{"compound": "orthorhombic Sr3Au4Sn4", "space_group": "Immm", "method": "r2SCAN", "⟨V_Bader⟩(Sr) [Å³]": 20.1, "⟨V_Bader⟩(Au) [Å³]": 30.8, "⟨V_Bader⟩(Sn) [Å³]": 27.9}
{"compound": "hexagonal Mg3AuAl3Si2", "space_group": "P-62m", "method": "r2SCAN", "shortest Al–Si bond length [Å]": 2.54, "shortest Au–Al bond length [Å]": 2.64, "shortest Mg–Au bond length [Å]": 2.74}
{"compound": "trigonal NaMgUCl6", "space_group": "P-31c", "method": "HSE06", "highest U on-site moment magnitude within atom-centered spheres [Bohr magnetons]": 2.72}
{"compound": "orthorhombic Fe2Co2Pt3", "space_group": "Cmmm", "method": "r2SCAN", "Fe 3d PDOS per atom integrated over occupied states": 6.5, "barycentre of the filled part of the Fe 3d band referenced to the Fermi energy [eV]": -3.25, "Co 3d PDOS per atom integrated over occupied states": 7.7, "barycentre of the filled part of the Co 3d band referenced to the Fermi energy [eV]": -2.87, "Pt 5d PDOS per atom integrated over occupied states": 9.0, "barycentre of the filled part of the Pt 5d band referenced to the Fermi energy [eV]": -3.82}
{"compound": "orthorhombic V4MoRu3", "space_group": "Pmmm", "method": "r2SCAN", "K0 [GPa]": 254}
{"compound": "Ba2Pd3As", "space_group": "Pmm2", "method": "r2SCAN", "ε1 at 633 nm": 4.1, "imaginary permittivity ε″ at 633 nm": 11}
{"compound": "RbSrErBr6", "space_group": "P-31c", "method": "r²SCAN+rVV10", "remark": "4f levels left out", "E_above_hull [meV per atom]": 33, "crystal density [g cm⁻³]": 3.94}
{"compound": "trigonal CdTaSbO6", "space_group": "P-31c", "method": "r²SCAN shifted to the HSE06 gap", "real part of the refractive index at 589 nm with the electric field perpendicular to c": 2.09, "index of refraction along c at a wavelength of 589 nm": 1.95}
{"compound": "monoclinic BaGa2SiO6", "space_group": "C2/c", "method": "r2SCAN", "crystal density [g cm⁻³]": 4.53}
{"compound": "Ca2TaPt3Ge4", "space_group": "P-4m2", "method": "r2SCAN", "elastic stiffness constant C11 [GPa]": 152, "elastic stiffness constant C12 [GPa]": 97.1, "elastic stiffness constant C13 [GPa]": 102, "elastic stiffness constant C33 [GPa]": 184, "elastic stiffness constant C66 [GPa]": 41.8}
{"compound": "triclinic Pd13Cu2", "space_group": "P-1", "method": "r2SCAN", "total magnetic moment per atom [μ_B/atom]": 0.29}
{"compound": "tetragonal SnBi", "space_group": "I-4m2", "method": "r²SCAN+rVV10", "N_5s(EF) of Sn in states/(eV·Sn atom)": 0.11, "N_5p(EF) of Sn in states/(eV·Sn atom)": 0.38, "N_6s(EF) of Bi in states/(eV·Bi atom)": 0.043, "N_6p(EF) of Bi in states/(eV·Bi atom)": 0.49}